{"compound": "In7GeIrO7", "space_group": "R3m", "method": "r²SCAN", "net moment [μB per atom]": 0.00}